DFT results

Within r2SCAN on HSE06 geometries, Ca at the Al position paired with Ca at the Al position (CaAl–CaAl) in aluminum nitride (charge -1, spin 1/2, about Cs symmetry, nucleus: Al with 4 N at 1.84 to 1.89 Å, 1.84 Å from the atom with the most spin, mean of 2 alike) is found to have a ²⁷Al quadrupolar coupling constant of 3.99 MHz and a net spin within the atom's Voronoi cell of -0.004 electrons.
Within HSE, Ca at the Al position (CaAl) in α-alumina (charge +2, spin 3/2, about C3 symmetry, nucleus: Al with 6 O at 1.80 to 2.13 Å, 2.13 Å from the atom with the most spin, mean of 3 alike) (remark: the ground state is unsure) is found to have a ²⁷Al quadrupolar coupling constant of -6.46 MHz, an asymmetry parameter η of 0.85, a net spin within the atom's Voronoi cell of -0.006 electrons, a s-projected spin magnetization within the atom's PAW sphere of -0.003 electrons, a p-projected spin magnetization within the atom's PAW sphere of -0.004 electrons and a d contribution to the site's PAW-sphere spin magnetisation of -0.001 electrons.